Simulation summary

| compound | space group | method | remark | result | expt. |
|---|---|---|---|---|---|
| Ba2NpO2(PO4)2 | #12 | r2SCAN shifted to the HSE06 gap | - | direct absorption edge (α = 1 μm⁻¹) 4.51 eV; computed E_onset − Eg 0.81 eV; direct absorption edge (α = 10 μm⁻¹) 4.77 eV; α_dir(589 nm) 0.00 per μm; maximum theoretical PV efficiency for a 0.5-micrometer-thick absorber (direct absorption only) 0.0 % | - |
| Ca2GaSn | P21/m | DFT (r2SCAN) | - | per-atom electron population of the occupied Sn(5p) states 3.6; normalized first moment of the occupied Sn 5p projected density of states about EF -1.89 eV | - |
| Sr3Ni2PuO9 | #164 | r2SCAN+U | - | Ni–O nearest-neighbor distance 1.96 Å; Pu–O nearest-neighbor distance 2.00 Å; Sr–O nearest-neighbor distance 2.56 Å | - |
| La3Al5O12 garnet | - | DFT (r2SCAN) | - | per-atom electron population of the occupied La(5d) states 1.1; lanthanum 5d band centre (filled states only, valence band top at zero) -2.45 eV; per-atom electron population of the occupied La(4f) states 0.2; lanthanum 4f band centre (filled states only, valence band top at zero) -1.47 eV; per-atom electron population of the occupied Al(3p) states 0.7; aluminum 3p band centre (filled states only, valence band top at zero) -3.23 eV | - |
| ordered Cs1.5K0.5Te | #115 | r2SCAN+rVV10 | - | average Bader charge of Cs 0.73 e; average Bader charge of K 0.80 e; average Bader charge of Te -1.49 e | - |
| CaPtTeO6 | #163 | DFT (r2SCAN) | - | shear modulus 56.2 GPa; elastic modulus 145 GPa; Poisson's ratio ν 0.29; density ρ 6.48 g cm⁻³; B 102 GPa; A^U 0.70 | - |
| CaGaTeO6 | #163 | DFT (r2SCAN) | metallic, and in good metals electrons carry most of the heat | Pugh's ratio B/G 2.57; longitudinal acoustic velocity 5.80 km s⁻¹; shear sound velocity 2.93 km s⁻¹; Debye sound velocity vD 3.29 km s⁻¹; θD 419 K; κ_min 1.2 W m-1 K-1 | - |
| Cs2TlBiF6 | #225 | DFT (r2SCAN) | - | average volume of cesium atoms by Bader partitioning 39.6 Å3; average volume of thallium atoms by Bader partitioning 27.7 Å3; average volume of bismuth atoms by Bader partitioning 17.1 Å3; average volume of fluorine atoms by Bader partitioning 18.4 Å3 | - |
| SrIrAl5 | P4/mmm | DFT (r2SCAN) | - | resistivity–mean free path product along the worst axis 31.3 ×10⁻¹⁶ Ω m² | - |
| Cs4CuSb2Cl12 | #12 | r2SCAN+U+rVV10 | - | computed band gap 0.52 eV | band gap 1.0 eV (2D triple-layered perovskite, direct) |
| Ba3Pt7Sn2 | #166 | DFT (r2SCAN) | - | volume 21.9 Å3/atom | - |
| BaV4O9 | P2/c | r2SCAN+U | - | ∂Eg/∂p -12.8 meV/GPa; computed derivative of the band gap with respect to ln V 1.00 eV; computed aV (lowest direct gap) 1.00 eV; normalized volume derivative of the magnetic moment, (V/M)(dM/dV) 0.17; B 78.1 GPa | - |
| BaCu4Al8 | #139 | DFT (r2SCAN) | - | imaginary part of the interband dielectric function at 0.5 eV 79; imaginary part of the interband dielectric function at 0.75 eV 56; imaginary part of the interband dielectric function at 1 eV 47; imaginary part of the interband dielectric function at 1.25 eV 43; imaginary part of the interband dielectric function at 1.5 eV 41; imaginary part of the interband dielectric function at 2 eV 35 | - |
| InVF6 | #225 | r2SCAN+U | - | average Bader charge of In 2.28 e; average Bader charge of V 2.18 e; average Bader charge of F -0.74 e | - |
| orthorhombic perovskite neodymium cobaltite | - | r2SCAN+U | - | Co–O nearest-neighbor distance 1.92 Å; Nd–O nearest-neighbor distance 2.35 Å | - |
| AuInSnS3 | Cmcm | DFT (r2SCAN) | - | principal EFG component Vzz at the In site 8.04 ×10²¹ V/m²; electric field gradient asymmetry η at the indium nucleus 0.22; magnitude of the In quadrupole coupling constant 150 MHz; frequency of the uppermost In NQR line 24.9 MHz; principal EFG component Vzz at the Sn site 17.3 ×10²¹ V/m²; electric field gradient asymmetry η at the tin nucleus 0.68 | - |